Computed values

an N vacancy with added O near the interface of Al2O3 on GaN(0001), 1.5 Å into the GaN from interface 1, the Ga face, (0001), of GaN against Al2O3 / HSE06 (remark: one site in one model) / total spin magnetization in charge state +1 0.00 μB / closest-neighbor bond length of the O atom, to Ga, charge state +1 1.982 Å / IAO partial charge on O (charge state +1) -0.70 e
O vacancy with 2 of its neighboring O swapped for 2 N, near the a-Al2O3/a-InGaZnO4 interface, 2.0 Å from interface 1 on the amorphous Al2O3 side / HSE06 (remark: one site in one model) / total spin magnetization in charge state +3 1 μB / Hirshfeld spin moment of the N atom carrying the most spin, charge state +3 0.65 μB
interstitial H near the interface of SiO2 with the polar 4H-SiC faces, (0001) and (000-1), 4.7 Å into the 4H-SiC from interface 2, the C face, (000-1), of 4H-SiC against SiO2, bonded to 1 C + 1 Si at charge +1, bonded to 3 Si at charge -1 / HSE06 (remark: one site in one model) / total spin magnetization in charge state -1 0.00 μB / closest-neighbor bond length of the H atom, to Si, charge state -1 1.719 Å / IAO partial charge on H (charge state -1) -0.29 e
regular O atom (as a self-trapping site) near the interface of amorphous HfO2 on amorphous In3GaZn2O8, z = 6.2 Å into a-HfO2 (z = 0 at interface 2), bonding neighbors: 2 Hf / HSE06 (remark: one site in one model) / total spin magnetization in charge state 0 0.00 μB
free-standing h-BN monolayer with an Co adatom / HSE06 (remark: such sites, shapes and spins missed their lab check) / net magnetic moment from spin at q = +1 2 μB / nearest-neighbor distance of the Co atom (to N) in the +1 charge state 2.20 Å / net atomic charge of Co from Bader analysis, charge state +1 0.78 e / net magnetic moment from spin at q = 0 3 μB / nearest-neighbor distance of the Co atom (to N) in the 0 charge state 2.45 Å / net atomic charge of Co from Bader analysis, charge state 0 0.08 e
a Zn vacancy with added 2 H near the interface of amorphous HfO2 on amorphous InGaZn4O7, 2.2 Å into the amorphous InGaZn4O7 from interface 1 / HSE06 (remark: one site in one model; the passivant doesn't stay bonded at the defect; the defect moves or rebonds away from this site) / total spin magnetization in charge state +4 0.00 μB
complex of Cl with a Si dangling bond (three Si neighbors) in the vicinity of the Si(001)/Al2O3 interface, 0.9 Å into the silicon from its upper (001) interface with Al2O3 (interface 1) / HSE06 (remark: one site in one model; the passivant doesn't stay bonded at the defect; the defect moves or rebonds away from this site) / total spin magnetization in charge state -2 0.00 μB / closest-neighbor bond length of the Cl atom, to Si, charge state -2 2.368 Å / IAO partial charge on Cl (charge state -2) -0.38 e
single Cl atom adsorbed on a suspended 2H-MoSe2 monolayer / HSE06 (remark: such sites, shapes and spins missed their lab check) / net magnetic moment from spin at q = +1 0.0 μB / nearest-neighbor distance of the Cl atom (to Se) in the +1 charge state 2.17 Å / Cl height above the top atomic layer in charge state +1 1.98 Å / net atomic charge of Cl from Bader analysis, charge state +1 -0.28 e / net magnetic moment from spin at q = 0 1 μB / nearest-neighbor distance of the Cl atom (to Se) in the 0 charge state 2.54 Å
an O vacancy near the interface of amorphous SiO2 on amorphous InGaZnO4 (model 2), 4.2 Å into the amorphous InGaZnO4 from interface 1, at a site bonded to 3 Ga / HSE06 (remark: one site in one model) / total spin magnetization in charge state +1 1 μB / shortest Ga···Ga separation across the vacancy, charge state +1 3.29 Å / Hirshfeld spin moment of the Ga atom carrying the most spin, charge state +1 0.36 μB
aluminum substituting for a threefold-coordinated silicon atom bonded to three nitrogen atoms close to the interface of SiO2 on Si3N4, 2.0 Å from interface 1 on the amorphous Si3N4 side / HSE06 (remark: one site in one model) / total spin magnetization in charge state +1 1 μB / closest-neighbor bond length of the Al atom, to N, charge state +1 1.781 Å / IAO partial charge on Al (charge state +1) 1.16 e / Hirshfeld spin moment of the N atom carrying the most spin, charge state +1 0.58 μB
O on Te's site beside a vacancy of Te across the layer in free-standing monolayer 2H-MoTe2 / HSE06 (remark: may be a broken-symmetry spin state; such sites, shapes and spins missed their lab check) / net magnetic moment from spin at q = -1 1 μB
an O vacancy near the interface of Al2O3 on cation-terminated In0.5Ga0.5As(001), 4.5 Å into the amorphous Al2O3 from interface 2, the lower cation-terminated (001) face of In0.5Ga0.5As against Al2O3, at a site bonded to 3 Al / HSE06 (remark: one site in one model) / total spin magnetization in charge state +1 1 μB / shortest Al···Al separation across the vacancy, charge state +1 3.10 Å / Hirshfeld spin moment of the Al atom carrying the most spin, charge state +1 0.29 μB
H_S defect in a free-standing 2H-MoS2 monolayer / HSE06 (remark: such sites, shapes and spins missed their lab check) / net magnetic moment from spin at q = +1 0.0 μB / nearest-neighbor distance of the H atom (to Mo) in the +1 charge state 2.04 Å / net atomic charge of H from Bader analysis, charge state +1 -0.41 e / net magnetic moment from spin at q = 0 1 μB / nearest-neighbor distance of the H atom (to Mo) in the 0 charge state 1.93 Å / net atomic charge of H from Bader analysis, charge state 0 -0.39 e
V_Sn defect in a suspended 1T-SnSe2 monolayer / HSE06 (remark: the same atoms are lower as another defect; such sites, shapes and spins missed their lab check) / net magnetic moment from spin at q = +2 0.0 μB / net magnetic moment from spin at q = +1 1 μB / net magnetic moment from spin at q = 0 0.0 μB / net magnetic moment from spin at q = -1 1 μB / net magnetic moment from spin at q = -2 0.0 μB
one H2 molecule on free-standing graphene with a six-atom hole (one ring) whose 6 rim atoms are replaced by N, dissociated and chemisorbed / r²SCAN+rVV10 (remark: one such state, which may not be the lowest) / total spin magnetic moment 0.00 μB
O vacancy near the Al2O3/4H-SiC(0001) interface, 4.3 Å inside the a-Al2O3 layer, measured from interface 2 with the C-face (000-1) of 4H-SiC, site bonded to 3 Al atoms / HSE06 (remark: one site in one model) / total spin magnetization in charge state +1 1 μB / shortest Al···Al separation across the vacancy, charge state +1 2.81 Å / Hirshfeld spin moment of the Al atom carrying the most spin, charge state +1 0.35 μB
interstitial H near the interface of amorphous HfO2 on monolayer WSe2, 6.7 Å into the amorphous HfO2 from interface 2, bonded to 1 O at charge +1, bonded to 2 Hf at charge -1 / HSE06+D3(BJ) (remark: one site in one model) / total spin magnetization in charge state +1 0.00 μB / closest-neighbor bond length of the H atom, to O, charge state +1 0.986 Å / IAO partial charge on H (charge state +1) 0.36 e
Ne/1H-WS2 (one Ne atom, pristine free-standing monolayer), at the transition state for permeation / r²SCAN+rVV10 / total spin magnetic moment 0.00 μB
O vacancy near the interface of monoclinic HfO2(001) on amorphous SiO2, depth 3.5 Å into m-HfO2 measured from interface 2, 3 Hf neighbours / HSE06 (remark: one site in one model) / total spin magnetization in charge state +1 1 μB / shortest Hf···Hf separation across the vacancy, charge state +1 3.22 Å / Hirshfeld spin moment of the Hf atom carrying the most spin, charge state +1 0.29 μB
extra La atom in hydrogenated amorphous silicon carbide (SiC:H) with 42% H, charge state +2, averaged over the lowest-energy site in each cell / r²SCAN (remark: the glass is a bond-switching model; charge or spin leaves the guest in some cells) / total magnetic moment 1 μB
extra H atom at an interstitial site near the amorphous Al2O3/amorphous In3GaZn2O8 interface, 3.6 Å inside a-In3GaZn2O8 from interface 2, coordinated by 1 O (q = +1) or by 1 In and 1 Zn (q = -1) / HSE06 (remark: one site in one model) / total spin magnetization in charge state -1 0.00 μB / closest-neighbor bond length of the H atom, to In, charge state -1 1.778 Å / IAO partial charge on H (charge state -1) -0.28 e
interstitial H near the interface of amorphous Al2O3 on amorphous SiO2, 0.3 Å into the amorphous SiO2 from interface 2, bonded to 1 O at charge +1, bonded to 1 Al at charge -1 / HSE06 (remark: one site in one model; the H stays a proton, with its electrons on the stack's own atoms) / total spin magnetization in charge state 0 1 μB / closest-neighbor bond length of the H atom, to O, charge state 0 0.970 Å / IAO partial charge on H (charge state 0) 0.39 e / Hirshfeld spin moment of the Si atom carrying the most spin, charge state 0 0.69 μB
free-standing 2H-WS2 monolayer with an N interstitial inside the layer / HSE06 (remark: the same atoms are lower as another defect; such sites, shapes and spins missed their lab check) / net magnetic moment from spin at q = +1 0.0 μB / nearest-neighbor distance of the N atom (to W) in the +1 charge state 1.98 Å / net atomic charge of N from Bader analysis, charge state +1 -0.99 e / net magnetic moment from spin at q = 0 1 μB / nearest-neighbor distance of the N atom (to W) in the 0 charge state 1.96 Å / net atomic charge of N from Bader analysis, charge state 0 -1.11 e
an adatom of H on free-standing monolayer GeS (puckered) / HSE06 (remark: such sites, shapes and spins missed their lab check) / net magnetic moment from spin at q = +1 0.0 μB / nearest-neighbor distance of the H atom (to Ge) in the +1 charge state 1.52 Å / H height above the top atomic layer in charge state +1 0.84 Å / net atomic charge of H from Bader analysis, charge state +1 -0.26 e / net magnetic moment from spin at q = 0 1 μB / nearest-neighbor distance of the H atom (to Ge) in the 0 charge state 1.54 Å
V_O+NH near the interface of amorphous HfO2 on amorphous In2O3, 2.0 Å from interface 1 on the amorphous HfO2 side / HSE06 (remark: one site in one model; the passivant doesn't stay bonded at the defect) / total spin magnetization in charge state +2 0.00 μB
one Br atom on free-standing monolayer h-BN with a divacancy, at the transition state for permeation / HSE06-D3(BJ) on r²SCAN+rVV10 geometries (remark: bonds of the sheet break open) / total spin magnetic moment 1 μB / calculated Γ-point band gap (70-atom sheet supercell) 1.70 eV
an O vacancy near the interface of orthorhombic Hf0.5Zr0.5O2(100) on amorphous SiO2, 0.3 Å into the orthorhombic Hf0.5Zr0.5O2 from interface 2, at a site bonded to 1 Hf + 1 Si + 1 Zr / HSE06 (remark: one site in one model; the defect moves or rebonds away from this site) / total spin magnetization in charge state +1 1 μB / min. Si-Hf distance across vacancy (charge state +1) 3.37 Å / Hirshfeld spin moment of the Zr atom carrying the most spin, charge state +1 0.34 μB
V_O near the a-HfO2/a-InGa3Zn2O8 interface, interface 2, depth 0.7 Å into a-InGa3Zn2O8, CN(Ga) = 1, CN(Hf) = 1, CN(Zn) = 1 / HSE06 (remark: one site in one model) / total spin magnetization in charge state +2 0.00 μB / min. Zn-Hf distance across vacancy (charge state +2) 3.27 Å
one nitrogen atom on defect-free free-standing hexagonal bilayer SiO2, atom at the site where it lands / rev-vdW-DF2 on r²SCAN+rVV10 geometries / total spin magnetic moment 3 μB
V_O defect in the interface region of GeO2 on Ge(001), z = 3.5 Å into a-GeO2 (z = 0 at interface 2), bonding neighbors: 2 Ge / HSE06 (remark: one site in one model) / total spin magnetization in charge state 0 0.00 μB / shortest Ge···Ge separation across the vacancy, charge state 0 2.77 Å
V_O near the a-Al2O3/a-InGa3Zn2O8 interface, z = 5.0 Å into a-InGa3Zn2O8 (z = 0 at interface 2), bonding neighbors: 2 Ga, 2 Zn / HSE06 (remark: one site in one model) / total spin magnetization in charge state +1 1 μB / shortest Zn···Zn separation across the vacancy, charge state +1 2.89 Å / Hirshfeld spin moment of the Zn atom carrying the most spin, charge state +1 0.28 μB
silicon monovacancy near the interface of Si4O5N2 with the (001) face of silicon, Si side of interface 2, 5.0 Å in, site bound to 4 Si / HSE06 (remark: one site in one model) / total spin magnetization in charge state 0 0.00 μB / shortest Si···Si separation across the vacancy, charge state 0 2.60 Å